According to r²SCAN-D4//rev-vdW-DF2, gaseous AgC10H17N2 in the saturated vapor over solid Ag4(C10H17N2)4 (C10H17N2 has SMILES CC1(C)CC2CC(C)(C)[N-]C2=N1) (molecular crystal, space group Fddd, 2 formula units per primitive cell, an ordered model of a disordered crystal) (remark: the same calculation in rev-vdW-DF2 missed its lab check on differences between like compounds; melting and decomposition are ignored; this method overstates metal-organics' vapor pressures, on average over tenfold) has a mole fraction in the saturated vapor at a total pressure of 1 Torr of 8.7e-15.
According to r²SCAN+rVV10//rev-vdW-DF2, gaseous CeC16H36O4 in the saturated vapor over solid Ce2(OtBu)8 (molecular solid crystallizing in P21/c, primitive cell containing 2 formula units) (remark: the same calculation in rev-vdW-DF2 missed its lab check on differences between like compounds; melting and decomposition are ignored; a very soft mode may overstate the entropy and pressure) has a mole fraction in the saturated vapor at a total pressure of 1 Torr of 1.